monoclinic HfO2 in P21/c, vacancy of Hf, net spin 0 μB at charge -2 and 1 μB at charge -3, in a metastable form at charge -3
functional: HISS
remark: one charge is never the lowest (negative U)
mass-weighted atomic displacement between the relaxed -2 and -3 charge states: 6.61 amu^½ Å
largest atomic displacement between the -2 and -3 charge states: 0.83 Å

MoFCl2 + Cl⁺ + 2e⁻ channel in the electron ionization of gas-phase MoFCl3
functional: B2GP-PLYP-D3(BJ)//ωB97X-D3(BJ)
remark: not checked against measurements
thermochemical reaction threshold ΔE(0 K): 16.31 eV

Si0.5Ge0.5(100)-(2×1), with one H on each dimer atom, after replacing 3.3 H per nm² by Br, removal of one surface atom as GeBr4(g), 1.23 nm² cell
functional: RPBE//r2SCAN+rVV10
remark: not checked against measurements; an upper bound; one random arrangement of the alloy
energy required for removal at the least strongly held site found, any ligands being taken from the surface: 5.96 eV

HfF4(100), reaction Hf(hfac)* + F* + Hhfac(g) → Hf(hfac)2* + HF(g) at a top Hf atom (originally bonded to 6 F), 1.52 nm² cell
functional: ωB97M-V//r2SCAN+rVV10
remark: not checked against measurements; a state may be metastable; crowded by its periodic images
energy change on ligand uptake: -0.16 eV